formula	system	theory	remark	infrared intensity gained (per cell, as that of one line of the same height) [km/mol]
β-Si₃N₄(0001) (NH₂: 6.0 nm⁻², NH: 6.0 nm⁻²)	gain peak (mostly the bend of NH bonded to two Si) in the infrared difference spectrum (after less before, reacting groups only, field normal to the surface, 20 cm-1 line width) of the step N-H* + SiPh(OMe)3 → N-SiPh(OMe)2* + MeOH, cell area 1.5 nm²	r²SCAN+rVV10	not checked against measurements; the product may have lower forms	99
hydroxylated (101) face of α-cristobalite SiO₂ with 4.9 OH nm⁻² present as single silanols	gain peak (mostly the O-H stretch of hydrogen-bonded OH bonded to Si; the higher in wavenumber of 2 such) in the infrared difference spectrum (after less before, reacting groups only, field normal to the surface, 20 cm-1 line width) of the step Hf-O-H* + GaMe3 → Hf-O-GaMe2* + CH4 (earlier: HfCl4 binds at O-H and loses Cl as HCl, then H2O replaces the grafted group's Cl with OH, releasing HCl (three times)), cell area 1.6 nm²	r²SCAN+rVV10	not checked against measurements; the product may have lower forms	180